DFT results

Q: What does HSE06 give for Ti incorporated on the Al sublattice (TiAl) in cubic WAl<sub>12</sub> in Im-3, #204 (4.17% Ti)?
A: The density of states N(E) averaged over approximately E<sub>F</sub> ± 0.4 eV is 0.303 states/eV per atom.

Q: What does r²SCAN give for a neutral Sc vacancy (Vac<sub>Sc</sub>) (site 1 of 2) in triclinic Sc<sub>2</sub>ZnVO<sub>6</sub> in P1, #1 (30-atom cell)?
A: The avg. 1NN radial relaxation around the defect (+ outward, − inward) is 0.117 Å and the greatest distance moved by any host atom is 0.442 Å.

Q: What does HSE06 give for a neutral interstitial Cu atom (Cu<sub>i</sub>) in cubic Na<sub>3</sub>TeH in Pm-3m, #221 (40-atom cell)?
A: The calculated maximum bandgap in the neighbourhood of the Fermi energy is 2.785 eV and the calculated electronic gap between occupied and empty levels is 0.000 eV.

Q: What does WC give for the (010) orthorhombic CdZnO<sub>2</sub> surface in Cmc2<sub>1</sub>, #36 (12.6 Å film)?
A: The ionization potential (IP) is 5.15 eV.